DFT results

crystal; space group; case; method; remark; result
NH3 adsorbate on a hydroxylated α-Al2O3(0001) surface with a bridging OH coverage of 15.3 per nm²; -; intact molecule, surface coverage 0.73 nm^-2; RPA+rSE@PBEsol//r²SCAN+rVV10; not checked against measurements; binding energy to the surface (negative if bound) -0.50 eV
clean TiN(100); -; "reaction [C5H7O2]* + Mo(NMe2)4 → NMe2* + [C5H7O2]Mo(NMe2)3* (Mo(NMe2)4 = tetrakis(dimethylamido)molybdenum) at a full inhibitor layer of acetylacetone (enol) (bound by Hacac → C5H7O2* + ½ H2; 3.4 per nm²), less one molecule per cell,, in-plane cell area 1.78 nm²"; r²SCAN+rVV10; "not checked against measurements; other bonds change too"; reaction energy from the separated reactants to the adsorbed products 0.11 eV
alpha-quartz SiO2; #154; As_{Si}–F_{O} complex, charge -2, atom: Si with 3 O at 1.66 to 1.72 Å, 1 F at 1.74 Å and 1 As at 2.50 Å, 1.3 Å from the defect; r²SCAN ΔSCF; "such values missed their lab check; the frozen core may make Si's shifts 10 to 20% too large"; "Si 2p XPS chemical shift relative to the defect-free host -2.64 eV; initial-state component of the silicon 2p XPS chemical shift, referenced to the defect-free host -1.80 eV; screening contribution to the Si 2p binding-energy shift with respect to the pristine crystal -0.84 eV"
amorphous InGaZnO4 of low density (5.24 g/cm³); -; "Ga atom (neighbours O at 1.83, 1.84 and 1.85 Å; H at 1.52 Å; nearest metal Ga at 2.97 Å; 1.52 Å from the defect) at an O vacancy holding one H (charge -1; as H on metal; the missing O was bonded to 1 In, 2 Ga and 1 Zn; nearest metals Zn at 1.6 Å, In at 2.0 Å, Ga at 2.3 Å, In at 3.2 Å and Ga at 3.4 Å)"; LAK ΔSCF on r²SCAN geometries; "not checked against measurements; a learned potential made the glass; it may ionize in a larger cell; metals trap two of the electrons, and in HSE06 such forms are almost never as stable as charge +1; without the cell's charged background, about 0.2 eV higher per unit of positive charge"; gallium 2p core-level binding energy minus its mean value in the film without defects -0.51 eV
MoO2(acac)2 adsorbed on Mo(110) precovered with 3.4 C2H5 per nm²; -; 1.75 nm² cell, acac: acetylacetonate; rev-vdW-DF2; -; "minimum Mo(ads)-Mo(surf) bond distance 2.73 Å; shortest C–Mo bond length between adsorbate and surface 2.34 Å; shortest H–Mo bond length between adsorbate and surface 2.09 Å; shortest O–Mo bond length between adsorbate and surface 2.03 Å; longest C–C bond in the adsorbed species 1.53 Å; d_max(Mo-O) within the adsorbate 2.33 Å"
a free-standing (110) film of 5 cation layers cut from polar orthorhombic (Pmn21) HfO2; -; indexed on a 3.4 × 5.1 × 3.8 Å cell, at -1.5% biaxial strain, bare; r²SCAN on r²SCAN+rVV10 geometries; not checked against measurements; "surface energy (mean of both faces, relative to the equally strained crystal) 1.3 J m-2; E − E_bulk(monoclinic P21/c, unstrained) 516.6 meV per cation; bulk energy difference ΔE (equally strained parent crystal minus unstrained monoclinic P21/c) 145.9 meV per cation; absolute vacuum-level difference between the two surfaces 0.00 eV"
amorphous In-Zn oxide (In:Zn = 1:3); -; O atom (neighbours Zn at 2.04 Å (which has 4 O), Zn at 2.04 Å (5 O), In at 2.14 Å (6 O), In at 2.16 Å (6 O)), defect-free, quenched sample 3, 1 eV broadening, energy scale calibrated to ZnO's measured peak; r²SCAN with a full core hole; "not checked against measurements; a learned potential made the glass"; height of the only peak in the O K-edge absorption cross-section 0.97 Mb
Ru; #194; freestanding 0.7-nm-thick (10-10)-oriented thin film, 6-layer slab, Ru-terminated on both sides with an as-cut outer interlayer spacing of 0.78 Å, ordered F adlayer on the top surface at 8.7 atoms/nm², transport along [1-210] at 300 K; RPBE on rescaled r²SCAN geometries; "not checked against measurements; functionals differ widely on its moments"; "Sharvin conductance per width G_Sh/W at a Fermi-level offset of -0.2 eV 12.1 G₀/nm; Sharvin conductance per width G_Sh/W at a Fermi-level offset of -0.1 eV 12.3 G₀/nm; Sharvin conductance per width G_Sh/W at a Fermi-level offset of +0.1 eV 12.5 G₀/nm; Sharvin conductance per width G_Sh/W at a Fermi-level offset of +0.2 eV 11.3 G₀/nm"
Ru interstitial in a-Nb2O5; -; charge state 0, averaged over the lowest-energy site in each cell; PBEsol on r²SCAN geometries; "not checked against measurements; a learned potential made the glass; the glass settled further in some cells; this method may prefer other sites"; "insertion energy relative to bulk Ru 1.93 eV; E_sol (ref. free Ru atom) -5.83 eV"
initially bare InP(110), after adsorbing 2.7 F per nm²; -; 1.47 nm² cell; r²SCAN+rVV10; a rebuilt layer, which a real surface needn't reach; "average Bader charge, before surface modification, on surface In atoms that receive 1 added F 0.93 e; q_In from Bader analysis, averaged over surface In with 1 bonded added F, after modification 1.17 e; initial mean bond distance to back-bonded P neighbours, intact bonds, for surface In that takes up 1 added F 2.563 Å; average backbond length to P after the modification for surface In bound to 1 of the added F (intact backbonds only) 2.517 Å"
hydrogen-terminated silicon (110) surface with one H atom on each topmost Si; -; "reaction SiH3Me → SiH2Me* + H* (opening one of the surface's Si-Si bonds; SiH3Me = methylsilane), in-plane cell area 1.25 nm²"; HSE06-D3(BJ)//r²SCAN+rVV10; r2SCAN+rVV10 missed its lab check on barriers; "energy barrier with respect to the adsorbed state 2.56 eV; energy of the transition state with respect to the separated reactants 2.28 eV"
capacitor at V = 0 (film: wurtzite GaN (0001), both electrodes: TaC (111) with C termination); -; thickness 8 cation planes, NaCl-type TaC strained to the film, monodomain; r²SCAN+rVV10; not checked against measurements; mean out-of-plane polar cation–anion off-centring in the bulk material 0.64 Å
amorphous In-Ga-Zn oxide (In:Ga:Zn = 1:3:6); -; "In atom (neighbours O at 2.06, 2.07, 2.10, 2.13 and 2.24 Å; nearest metal Zn at 3.20 Å; 5.04 Å from the defect) at an O vacancy (charge +1; the missing O was bonded to 2 Ga and 1 Zn; nearest metals Ga at 1.7 Å, Zn at 2.6 Å, Zn at 3.1 Å, Ga at 3.2 Å and Zn at 3.5 Å)"; DFT (r2SCAN); "not checked against measurements; a learned potential made the glass; this method's Ga and In couplings were 30 to 70% too small in two measured radicals; the isotropic part lacks core polarization; this form is never the stable one in HSE06"; "isotropic hyperfine constant A_iso of ¹¹⁵In 261 MHz; principal value of A(¹¹⁵In) with the smallest magnitude 256 MHz; ¹¹⁵In hyperfine coupling tensor principal component (intermediate in magnitude) 257 MHz; principal value of A(¹¹⁵In) with the largest magnitude 271 MHz"
the gas-phase dissociative ionization e⁻ + P(OEt)2 → P(OEt)⁺ + OEt + 2 e⁻; -; -; ωB97M-V//ωB97X-D3(BJ); "not checked against measurements; a structure keeps a stray imaginary mode"; 0 K thermochemical threshold energy 11.19 eV
niobium-doped 2H-MoSe2 (P63/mmc) at a doping concentration of 2.0×10²¹ cm⁻³ (12.5% of Mo sites); -; bulk layered compound, periodic impurities in the neutral charge state, lattice vectors from r2SCAN+rVV10 before doping, SOC off; HSE06 on r²SCAN+rVV10 geometries; this method missed its lab check; "conductivity effective mass along c for the undoped host with rigid bands at the same hole concentration 1.57 m₀; rigid-band in-plane (⊥ c) optical effective mass of the undoped host at the same hole density 0.816 m₀"
amorphous phase of In-Ga-Zn-O with 10:1:1 cation stoichiometry; -; "O atom (bonded to 4 In; 2.82 Å from the defect) at interstitial H (charge +1; as a hydroxyl; nearest metals In at 2.5 Å, In at 2.6 Å, In at 2.8 Å, In at 2.9 Å and In at 2.9 Å)"; LAK on r²SCAN geometries; "such values missed their lab check; a learned potential made the glass; the structure isn't a minimum in HSE06; includes a lasting rearrangement of the glass"; ¹⁷O C_Q -2.48 MHz